Calculated properties

| Compound | Space group | Method | Refractive index perpendicular to the c axis at 589 nm | Refractive index nc at 589 nm |
|---|---|---|---|---|
| Sr2Bi2S5 (strontium bismuth sulfide) | P-3m1 | r2SCAN+rVV10 shifted to the HSE06 gap | 3.22 | 2.92 |